r2SCAN gives Pb [I4/mmm] a DOS within ~0.4 eV of E$_F$ of 0.488 states/eV per atom, a Voigt–Reuss–Hill shear modulus of 10.49 GPa, an aggregate Young's modulus Y (VRH) of 29.16 GPa, an elastic stiffness coefficient c$_{11}$ of 60.80 GPa, an elastic stiffness coefficient c$_{12}$ of 31.05 GPa and an elastic stiffness coefficient c$_{13}$ of 41.26 GPa. Measurements on Pb (Fm-3m) find a shear modulus of 5.59 GPa (293 K, typical value). Measurements on Pb (fcc, Fm-3m) find a Young's modulus of 16 GPa (298 K).
PBEsol predicts that Ti$_3$VO$_8$ [C222] (-0.75% biaxial strain in the (100) plane) has a DOS within ~0.4 eV of E$_F$ of 0.323 states/eV per atom, a DOS spin polarization near E$_F$ of 79.53 %, a largest atomic spin magnetic moment of 0.833 μB, a total energy per atom referenced to zero strain of 0.959 meV atom⁻¹ and a mean in-plane stress (negative in compression) of -1.567 GPa.
BEEF-vdW gives Pt2PdNi4 [C2/m] (no spin) a DOS within ~0.4 eV of E$_F$ of 2.024 states/eV per atom.
LDA gives Ir2NiRhAl2 [P4mm] (at 5 GPa) a DOS within ~0.4 eV of E$_F$ of 0.903 states/eV per atom.
PBEsol gives Ta$_5$VPt$_2$ [P$\bar{4}$m2] (spins ferromagnetic) a DOS within ~0.4 eV of E$_F$ of 1.028 states/eV per atom, a DOS spin polarization near E$_F$ of 4.56 % and a largest atomic spin magnetic moment of 0.434 μB.
HSE06 predicts that Fe3Cu5 [P2/m] (remark: doubtful: the run may have ended in a false, metastable or unconverged electronic or spin state) has a DOS within ~0.4 eV of E$_F$ of 0.316 states/eV per atom and a largest atomic spin magnetic moment of 3.364 μB.
HISS predicts that Ca$_4$Ni$_4$Si$_3$Ge [R3] (+4.5% biaxial strain in the (0001) plane) has a DOS within ~0.4 eV of E$_F$ of 0.243 states/eV per atom, a total energy per atom referenced to zero strain of 30.44 meV atom⁻¹ and a mean in-plane stress (negative in compression) of 5.267 GPa.
HSE06 predicts that FeCo$_2$Ir$_2$ZnGa$_2$ [P$\bar{4}$m2] has a DOS within ~0.4 eV of E$_F$ of 0.351 states/eV per atom, a DOS spin polarization near E$_F$ of -23.96 % and a largest atomic spin magnetic moment of 3.409 μB.
optB88-vdW predicts that Ti$_5$Ir$_6$Al [Immm] has a DOS within ~0.4 eV of E$_F$ of 0.673 states/eV per atom.
PBEsol gives CrPd$_{12}$ [Im$\bar{3}$] (remark: not the ground state) a DOS within ~0.4 eV of E$_F$ of 1.444 states/eV per atom, a DOS spin polarization near E$_F$ of 21.04 % and a largest atomic spin magnetic moment of 1.613 μB.
HSE06 gives Ta2MnPd9 [I4/mmm] (-1.2% uniaxial strain along [100]) (remark: not the ground state) a DOS within ~0.4 eV of E$_F$ of 0.358 states/eV per atom, a DOS spin polarization near E$_F$ of 14.07 %, a largest atomic spin magnetic moment of 4.555 μB and an axial stress under uniaxial loading (tensile positive) of -3.313 GPa.
PBEsol gives TaNbW$_2$Co$_8$ [P3m1] (-4.5% uniaxial strain along [1-100], other dimensions held) a DOS within ~0.4 eV of E$_F$ of 1.398 states/eV per atom, a total energy per atom referenced to zero strain of 42.37 meV atom⁻¹ and an axial stress under uniaxial loading (tensile positive) of -26.68 GPa.
MS-B86bl gives YRu4Sn6 [I-42m] a DOS within ~0.4 eV of E$_F$ of 0.585 states/eV per atom.
r2SCAN predicts that Cd$_5$MnPt$_6$ [Immm] has a DOS within ~0.4 eV of E$_F$ of 0.255 states/eV per atom, a DOS spin polarization near E$_F$ of -2.88 %, a Voigt–Reuss–Hill shear modulus of 55.78 GPa, an aggregate Young's modulus Y (VRH) of 149.9 GPa, a largest atomic spin magnetic moment of 4.283 μB and a polycrystalline Poisson's ratio ν (Hill average) of 0.344.
HSEsol predicts that ZrTiN$_2$ [C2] has a DOS within ~0.4 eV of E$_F$ of 0.331 states/eV per atom.
r2SCAN gives RuPd$_3$Ir$_2$Si$_3$ [Ima2] a DOS within ~0.4 eV of E$_F$ of 0.633 states/eV per atom and a ΔE vs. Amm2 order of 2.446 meV atom⁻¹.
SCAN gives Mg$_2$VSb$_3$ [Cmcm] a DOS within ~0.4 eV of E$_F$ of 0.516 states/eV per atom.
HSE06 gives CoRuCu$_{10}$ [Cm] (Cm order) a DOS within ~0.4 eV of E$_F$ of 0.339 states/eV per atom, a DOS spin polarization near E$_F$ of -13.45 % and a largest atomic spin magnetic moment of 2.020 μB.
GFN1-xTB (tight binding) predicts that TiMoSi$_6$C$_8$ [R3m] (at 20 GPa) has a DOS within ~0.4 eV of E$_F$ of 0.354 states/eV per atom.
r2SCAN predicts that Ge10SiC [Cm] (at 2 GPa) has a DOS within ~0.4 eV of E$_F$ of 0.078 states/eV per atom.
HSE06+D3(BJ) gives Hf$_2$Zr$_2$NbS$_{10}$ [P3m1] (+1% biaxial strain in the (0001) plane, other dimensions held) a DOS within ~0.4 eV of E$_F$ of 0.129 states/eV per atom.
r2SCAN gives Ti6W5Al [Immm] a DOS within ~0.4 eV of E$_F$ of 1.072 states/eV per atom.
r2SCAN gives SnTe2 [Fd-3m] a DOS within ~0.4 eV of E$_F$ of 0.572 states/eV per atom.
HSE06 predicts that ZrCoGe [Pnma] (+2% uniaxial strain along [010], other dimensions held) has a DOS within ~0.4 eV of E$_F$ of 0.464 states/eV per atom, a total energy per atom referenced to zero strain of 5.193 meV atom⁻¹ and an axial stress under uniaxial loading (tensile positive) of 5.462 GPa.
vdW-DF-C09 predicts that C6H14AgN4O12 [P-1] has a DOS within ~0.4 eV of E$_F$ of 0.104 states/eV per atom.
r2SCAN gives Sn$_4$Si$_7$C [Pm] a DOS within ~0.4 eV of E$_F$ of 0.122 states/eV per atom.
HSE06 predicts that ReWTe$_4$ [P$\bar{3}$m1] has a DOS within ~0.4 eV of E$_F$ of 0.172 states/eV per atom, a DOS spin polarization near E$_F$ of 86.55 % and a largest atomic spin magnetic moment of 1.147 μB.
OFR2 gives Nb3Cr5C4 [P4mm] (no spin) a DOS within ~0.4 eV of E$_F$ of 0.711 states/eV per atom.
PBEsol predicts that MoTlOF$_2$ [Imma] (C2/m order) has a DOS within ~0.4 eV of E$_F$ of 0.457 states/eV per atom and a ΔE vs. P4/mmm order of -61.42 meV atom⁻¹.
r2SCAN predicts that CaPdAl$_4$ [Cmcm] has a DOS within ~0.4 eV of E$_F$ of 0.303 states/eV per atom.
r2SCAN gives Sr$_3$Cu$_2$Fe$_2$O$_5$S$_2$ [I4/mmm] (+1% biaxial strain in the (001) plane) a DOS within ~0.4 eV of E$_F$ of 0.224 states/eV per atom, a DOS spin polarization near E$_F$ of -44.34 %, a largest atomic spin magnetic moment of 3.953 μB, a total energy per atom referenced to zero strain of 1.970 meV atom⁻¹ and a mean in-plane stress (negative in compression) of 2.300 GPa.
PBEsol gives CrGeAl$_2$ [I4/mmm] a DOS within ~0.4 eV of E$_F$ of 0.572 states/eV per atom, a largest atomic spin magnetic moment of 2.051 μB, a magnetocrystalline anisotropy K per atom (K > 0 for an easy axis) of 0.003 meV atom⁻¹, a magnetocrystalline anisotropy constant K (K > 0 for an easy axis) of 0.039 MJ/m³ and a μ$_{orb}$ of the most magnetic element of -0.016 μB.